tetragonal Al1 Ca3 N3 (#123), ε = +2% along [001], all other strain components zero / DFT (LDA) / computed band gap 0.00 eV
tetragonal Cd1 I4 Li2 (#111), +2.4% (001) biaxial strain, out-of-plane dimension fixed / DFT-HSE06 / computed band gap 3.68 eV
Zr2CrMn2Fe (C2/m) / PBEsol+DMFT / computed band gap 0.00 eV
trigonal As1 O6 Sb1 Sr1 (#149) / optPBE-vdW / computed band gap 2.81 eV